Calculated properties

compound, space group, case, method, remark, result
Tl4Nb2S11, P-1, "(001) surface, ending in Tl over S, from the bulk band edges", r²SCAN+rVV10, -, E_vac − E_CBM 3.86 eV
10H-ZnS (21-30), "P6_3mc, No. 186", "top layer Zn3S3, then Zn4S4", r²SCAN, -, surface energy σ 0.65 J/m2
ordered ZnTe0.25Se0.75, "R3m, No. 160", "point defect N_Se, site 3a at 0 0 0.06", r²SCAN+rVV10 with HSE06 band edges, -, trap level E_t − E_v (0/-1) 0.08 eV; trap depth E_c − E_t (0/-1) 1.44 eV
InRu2Y6 (101), "Immm, No. 71", "top layer In, then Ru and, on the other side, top layer Ru, then Y", r²SCAN, -, averaged surface energy E_surf 1.12 J/m2; mean tensile surface stress τ (in-plane average) 0.6 N/m
Sr3BO3As (10-13), "P6_3/mmc, No. 194", "top layer a half-occupied layer of As, then SrO3", r²SCAN, -, position of filled surface states above the valence band edge 0.71 eV; onset of empty surface states below the bulk CB edge 1.45 eV; isotropic surface stress f (tensile positive) 0.0 N/m
Sc2CaS4, "Pnma, No. 62", "point defect Co_Sc, site 4c at 0.09 0.25 0.9", r²SCAN with HSE06 band edges, -, "ZPL position for electron capture by a center of charge +1 2.08 eV; structural relaxation energy after a defect of charge +1 captures an electron 0.33 eV; average phonon energy ⟨ħω⟩ for electron trapping at a defect of charge +1 36 meV; S (Huang–Rhys, lower bound) for e⁻ capture at q = +1 9.2; configuration-coordinate crossing-point barrier for electron capture by the +1 charge state 2.33 eV; emission peak energy for radiative electron capture in charge state +1 1.75 eV"
alpha-Al2O3, "R-3c, No. 167", Zn_Al-Cl_O complex, HSE, shallow levels aren't counted, highest stable charge state 2 e; lowest stable charge state q_min 0 e
MgxV1−xS (x = 0.625), "Fm-3m, No. 225", random-alloy phase, r²SCAN, -, formation enthalpy -1.49 eV/atom
SrFe3O13P3 (100), "P2_1/m, No. 11", "top layer O, then 2 O, from the bulk band edges", HSE, -, E_vac − E_CBM 5.17 eV
Ti6Sn2P, P-62m, "(11-20) surface, ending in Ti over 2 Ti", r²SCAN, -, electron work function 3.89 eV
zinc-blende ZnTe, -, point defect V_Zn, HSE, -, trap level E_t − E_v (0/-1) 0.29 eV; trap depth E_c − E_t (0/-1) 1.95 eV; trap level E_t − E_v (-1/-2) 0.46 eV; trap depth E_c − E_t (-1/-2) 1.78 eV
ZnIr3Ca3 (001), "Cmcm, No. 63", "top layer a half-occupied layer of Zn, then Ir", r²SCAN, -, isotropic surface stress f (tensile positive) 1.1 N/m